{"formula": "monoclinic zirconia", "case": "C_{O}-Mg_{Zr}", "xc": "r2SCAN", "metastable (−3/−2) triple acceptor level above the valence band [eV]": 3.18, "metastable (−4/−3) transition level above the valence band [eV]": 2.81}
{"formula": "A-type lanthanum oxide", "case": "Si_{La}-Sr_{La}", "xc": "PBE0", "metastable (−2/−1) double acceptor level above the valence band [eV]": 4.10}